First-principles data

crystal; symmetry; theory; remark; result
FePtCl6; C2/c; r²SCAN+U+rVV10; -; Fe spin moment magnitude (with SOC) 3.61 μB
monoclinic Cr2CoAg2S6; C2/m; r2SCAN; -; "logarithmic volume derivative of the magnetic moment 0.42; inverse volume compressibility 55.1 GPa"
tetragonal Zn3AgLa2Ge4; P-4m2; r2SCAN; -; "reflectance at a wavelength of 450 nm 58 %; reflectance at a wavelength of 550 nm 56 %; reflectance at a wavelength of 633 nm 57 %; reflectance at a wavelength of 650 nm 57 %"
rhombohedral LiF3; R-3m; r²SCAN shifted to the HSE06 gap; -; "long-wavelength index of refraction 1.88; electronic contribution to the dielectric constant 3.54; index of refraction n for 589 nm light 2.00; long-wavelength birefringence 1.351; optical anisotropy Δn (589 nm) 1.579; E_onset (direct absorption, α = 1/μm) 4.06 eV"
orthorhombic SnAu2Te3; Imm2; r²SCAN+rVV10; -; "C44 21.5 GPa; C55 18.8 GPa; C66 9.0 GPa"
orthorhombic In4AuSr; Cmcm; r2SCAN; -; E_f -0.5 eV/atom
Ca2Ag3Al; P63/mmc; r2SCAN; -; electronic density of states at the Fermi level N(E_F) 0.41 per eV per atom
antiferroelectric lead magnesium tungstate; -; r²SCAN + SOC; -; "SOC-induced valence-band spin splitting 0.00 meV; valence-band spin-splitting strength α_v 0.00 eV Å; conduction band spin-splitting energy 0.00 meV; spin-splitting parameter α of the conduction band 0.00 eV Å"
monoclinic GaZn2Sr2; C2/m; r2SCAN; -; B_0 33 GPa
monoclinic lithium metaarsenite; P2_1/c; r²SCAN+rVV10; -; electron effective mass m* 2.10 m_0
rhombohedral VAlF6; R-3; r²SCAN+U; -; "avg. Bader vol. (Al) 3.0 Å^3; avg. Bader vol. (V) 7.7 Å^3; avg. Bader vol. (F) 13.7 Å^3"
orthorhombic InAu5Ca6; Cmmm; r2SCAN; -; "absorptive part of the interband relative permittivity at 0.5 eV 99; absorptive part of the interband relative permittivity at 0.75 eV 40; absorptive part of the interband relative permittivity at 1 eV 16; absorptive part of the interband relative permittivity at 1.25 eV 8.4; absorptive part of the interband relative permittivity at 1.5 eV 5.7; absorptive part of the interband relative permittivity at 2 eV 3.9"
monoclinic MnCa3Br2Cl6; C2/m; r²SCAN+U+rVV10; -; "electron effective mass m_e* at 8° from a 0.76 m_0; electron effective mass along b 0.81 m_0; electron effective mass along a direction 8° from the reciprocal axis c* 1.4 m_0"
tetragonal Ba5SiAt4; I4/m; r²SCAN+rVV10; -; ρλ along the worst axis 40.4 ×10⁻¹⁶ Ω m²
monoclinic Ti3HfSc2N6; C2/m; r2SCAN; -; electronic density of states at the Fermi level N(E_F) 0.35 per eV per atom
NaErMgCl6; P-31c; HSE06; 4f levels left out; calculated smallest direct band-gap energy E_g,dir 6.70 eV
Pb2TiVO6; I4mm; r²SCAN+U shifted to the HSE06 gap; -; "index of refraction at 589 nm for light polarized perpendicular to the c-axis 2.30; refractive index for 589 nm light polarised parallel to the c-axis 2.38"
hexagonal NbTaNa2Te4; P-6m2; r²SCAN+rVV10 shifted to the HSE06 gap; -; "long-wavelength index of refraction 3.65; electronic contribution to the dielectric constant 13.3; index of refraction n for 589 nm light 3.20; long-wavelength birefringence 0.842; optical anisotropy Δn (589 nm) 0.278; E_onset (direct absorption, α = 1/μm) 1.09 eV"
hollandite Ir4KO8; C2/m; r2SCAN; metallic, and in good metals electrons carry most of the heat; "bulk/shear modulus ratio 3.94; longitudinal elastic wave velocity (v_l) 4.55 km/s; transverse speed of sound 1.98 km/s; average sound speed v_avg 2.24 km/s; Θ_D 287 K; theoretical minimum κ_L 0.88 W/(m K)"
rhombohedral Fe8MgLa3; R3m; r2SCAN; -; "Drude plasma frequency 2.10 eV; Fermi velocity v_F (rms) 1.97 ×10⁵ m/s; product of resistivity and mean free path 26.4 ×10⁻¹⁶ Ω m²; minimum plasma energy ħω_p 1.82 eV; largest principal plasma frequency 2.23 eV; figure of merit ρλ along the optimal transport axis 23.6 ×10⁻¹⁶ Ω m²"
cubic OsVLiSi; F-43m; r2SCAN; -; "avg. Bader charge (Li) 0.83 e; avg. Bader charge (V) 1.05 e; avg. Bader charge (Os) -1.87 e; avg. Bader charge (Si) -0.01 e"
rhombohedral Rh2Cr2N; R-3m; r2SCAN; -; "main component V_zz of the EFG tensor at N -0.26 ×10²¹ V/m²; η_Q(N) 0.74; absolute value of the nuclear quadrupole coupling constant of nitrogen 0.130 MHz; N NQR frequency ν_NQR (highest line) 0.122 MHz"
orthorhombic Pt5Pd6Mg; Cmmm; r2SCAN; -; "CIE 1976 lightness 88; CIELAB a* 1; colour coordinate b* 6; CIELAB chroma 6"
orthorhombic HgPb2Cl6; Pnnm; r²SCAN+rVV10; -; "6s orbital population per Pb atom (occupied states) 2.0; occupied Pb 6s band centre relative to the VBM -6.00 eV; 6p orbital population per Pb atom (occupied states) 1.2; 5d orbital population per Hg atom (occupied states) 10; occupied Hg 5d band centre relative to the VBM -5.52 eV; 3p orbital population per Cl atom (occupied states) 5.5"